First-principles data

wurtzite BeO in P6_3mc, Zn at an interstitial site by DD-RSH-CAM (remark: a lower state may be missing; the guest may have taken a host atom's site; this method missed its lab check on levels) → zero-phonon line for hole capture in charge state +1 7.09 eV, reorganisation energy λ for hole capture by a centre of charge +1 1.83 eV, photoluminescence peak energy for radiative recombination of a valence-band hole with the defect in charge state +1 5.26 eV, PL band width W(300 K) for hole capture by the +1 state 1.03 eV
clean W(110) surface, C atom (in C4H9S; bonded to 2 H and 2 C; one of 2 alike) of reacted BuSH (split into C4H9S (on W) and H (on W)), adsorbate coverage of 0.88 per nm² by PBEsol ΔSCF on r2SCAN+rVV10 geometries (remark: not checked against measurements; other products may be lower) → core-level C 1s binding-energy shift (relative to C bonded to 2 H and 2 C in gaseous BuSH, 1.52 and 1.53 Å from its heavy neighbours, after adding the adsorbate-free surface's work function) -1.07 eV
one Au atom on free-standing graphene with a divacancy by RPBE on r2SCAN+rVV10 geometries (remark: the same calculation in r2SCAN+rVV10 missed its lab check) → E_sheet + E_free atom − E_sheet+atom at the most stable site 2.97 eV, E_TS (through-sheet penetration, free atom = 0) -2.97 eV, energy of the lowest-energy site referenced to the adatom on the pristine sheet -3.18 eV, transition-state energy for passing through the sheet, relative to an adatom on the pristine sheet -3.18 eV
gas-phase dissociative ionization e⁻ + Zn(OiPr)2 → Zn(OiPr)⁺ + OiPr + 2 e⁻ by ωB97M-V//ωB97X-D3(BJ) (remark: not checked against measurements) → thermochemical onset at 0 K 11.71 eV